First-principles data

I6 Li1 Na1 O16 (No. 81) by SevenNet-0 (machine-learned potential) (remark: doubtful: the cell and its end members may not have kept one structure) => mixing enthalpy with respect to P4̄ NaI₃O₈ and P4̄ LiI₃O₈ 0.567 meV atom⁻¹
alpha-PbF2 (Pnma) by r2SCAN => formation energy from the elements -2.58 eV atom⁻¹ [experimental value: formation enthalpy = -677 kJ/mol (orthorhombic)]